Within rev-vdW-DF2, the Rh(211) step surface with an atomic N adlayer (θ_N = 5.6 atoms/nm²) (remark: this method missed its lab check on pure metals; metastable, as a structure with two adatoms bonded lies lower) is found to have a mean adsorption energy per N atom (N taken from gaseous NH3 minus 3/2 H2, negative if exothermic) of 0.45 eV.

Within RPBE on rescaled rev-vdW-DF2 geometries, an atomic N overlayer on CoSi(100) with mixed Co/Si termination (θ_N = 5.1 atoms/nm²) (remark: the same calculation in rev-vdW-DF2 missed its lab check on pure metals; the clean slab may be magnetic; metastable, as a structure with two adatoms bonded lies lower) is found to have a mean adsorption energy per N atom (N taken from gaseous NH3 minus 3/2 H2, negative if exothermic) of 1.30 eV.

a layer of atomic N on the ferromagnetic Ni(111) surface (θ_N = 4.2 atoms/nm²) was studied in rev-vdW-DF2 (remark: this method missed its lab check on pure metals), where its mean adsorption energy per N atom (N taken from gaseous NH3 minus 3/2 H2, negative if exothermic) equals 0.59 eV.